DFT results

crystal; symmetry; system; functional; remark; result
ordered HfS₁.₅Se₀.₅; P3m1, trigonal; -; r2SCANh; -; "calculated largest energy gap near the Fermi level 1.483 eV; calculated energy gap between occupied and unoccupied states 1.483 eV"
MnTe; P63/mmc; (11-20) surface, 6.3 Å film; PBE; not the ground state; "mean distance to the closest neighbouring atom 2.704 angstrom; z_max − z_min of the slab's atomic positions 4.505 angstrom; min. internuclear distance 2.692 angstrom"
ordered AlP₀.₂₅As₀.₇₅(010) slab; Cm, monoclinic; d_slab = 4.0 Å; PBE; -; "mean distance to the closest neighbouring atom 2.369 angstrom; z_max − z_min of the slab's atomic positions 2.601 angstrom; min. internuclear distance 2.304 angstrom"
ordered Mg₀.₇₅Zn₀.₂₅O; Pm-3m, cubic; copper-on-magnesium substitution, on 1 of 12 sublattice sites; r2SCAN; -; "calculated largest energy gap near the Fermi level 1.730 eV; calculated energy gap between occupied and unoccupied states 0.820 eV"
AlSc₂Y₂PN₄; Imm2, orthorhombic; neutral vacant yttrium site (site 2 of 2), 30-atom supercell; LAK; doubtful; calculated largest energy gap near the Fermi level 0.657 eV
ordered GaSe₀.₅S₀.₅; -; two-dimensional structure; PBEsol; -; electron affinity χ 3.83 eV
NbTaTiO₆; C2/m, monoclinic; -; r2SCAN; -; mean density of states in a window of roughly ±0.4 eV centred on EF 0.262 states/eV per atom
PbSi3C4; P3m1; -; GLLB-SC; -; average electron effective mass 0.36 m_0